DFT results

Calculations on LaPd3PtB in P6/mmm with r2SCAN yield an electrons per atom (filled shells, La 5d) of 1.9, a band centre from the Fermi level (filled shells, La 5d) of -3.26 eV, an electrons per atom (filled shells, La 4f) of 0.2, a band centre from the Fermi level (filled shells, La 4f) of -2.55 eV, an electrons per atom (filled shells, Pd 4d) of 9.1 and a band centre from the Fermi level (filled shells, Pd 4d) of -3.82 eV.

With r2SCAN, we obtain for AgPd₆Zr in No. 123 an elastic constant (C11) of 201 GPa, an elastic constant (C12) of 152 GPa, an elastic constant (C13) of 147 GPa, an elastic constant (C33) of 206 GPa, an elastic constant (C44) of 82.3 GPa and an elastic constant (C66) of 87.0 GPa.

Calculations on LiNpO₆As in No. 2 with r2SCAN+U yield an other spins edge below the valence band top of 0.23 eV and an other spins edge above the conduction band bottom of 0.40 eV.

Calculations on Al₂MgTe₃Se in No. 1 with r2SCAN+rVV10 yield an electron density of states mass of 0.48 m_e, an effective density of conduction states at 300 K of 8.3e+18 per cm³, a distance to the next conduction band of 0.33 eV, a hole mass of 1.1 m_e, a hole density of states mass of 4.8 m_e and an effective density of valence states at 300 K of 2.7e+20 per cm³.

Calculations on Zn(H₂PO₄)₂·2H₂O in No. 14 with r2SCAN+rVV10 yield an electrons per atom (filled shells, Zn 3d) of 10, a band centre from the valence band top (filled shells, Zn 3d) of -3.37 eV, an electrons per atom (filled shells, H 1s) of 0.4, a band centre from the valence band top (filled shells, H 1s) of -7.17 eV, an electrons per atom (filled shells, P 3p) of 1.1 and a band centre from the valence band top (filled shells, P 3p) of -5.37 eV.

With r2SCAN, we obtain for ErI₃O₉ in No. 14 a bulk over shear modulus of 0.99, a longitudinal sound speed of 3.01 km/s, a transverse sound speed of 1.97 km/s, a mean sound speed of 2.16 km/s, a Debye temperature of 260 K and a minimum lattice thermal conductivity of 0.63 W/(m K).

With r2SCAN+rVV10, we obtain for C₆O₃N₆ in No. 4 a calculated least direct gap of 3.04 eV.

With r2SCAN+U, we obtain for CsAg2PuBr6 in P-1 a formation energy of -1.39 eV per atom.

With r2SCAN, we obtain for SrBePF in P4/nmm an electron mass (in the ab plane) of 0.41 m_e and an electron mass (along c) of 3.9 m_e.

With r2SCAN, we obtain for Ca2RhPt3Ga4 in P-4m2 a plasma frequency of 4.26 eV, a rms Fermi velocity of 6.02 ×10⁵ m/s, a resistivity times mean free path of 17.2 ×10⁻¹⁶ Ω m², a lowest plasma frequency of 3.70 eV, a highest plasma frequency of 4.52 eV and a resistivity times mean free path along best axis of 15.0 ×10⁻¹⁶ Ω m².

Calculations on Ca2CoCuN in P4/mmm with r2SCAN yield a unscreened plasma energy of free electrons of 3.43 eV, a least unscreened plasma energy over polarisations of 3.26 eV, a lowest plasmon of 7.44 eV, a plasmonic quality −ε1/ε2 at 633 nm of 0.07, a sunlight absorbed by an opaque piece of 50 % and a daylight through a 10 nm film of 37 %.

With r2SCAN+U+rVV10, we obtain for Co₂PbCsBr₈ in No. 148 a mean Bader basin volume (Cs) of 39.0 Å³, a mean Bader basin volume (Pb) of 22.8 Å³, a mean Bader basin volume (Co) of 13.9 Å³ and a mean Bader basin volume (Br) of 37.2 Å³.